AlNb₃N₂ in #194 (under biaxial strain of -1% in the (0001) plane) was studied in SCAN+rVV10, where its average DOS within approximately ±0.4 eV of the Fermi level equals 0.600 states/eV per atom.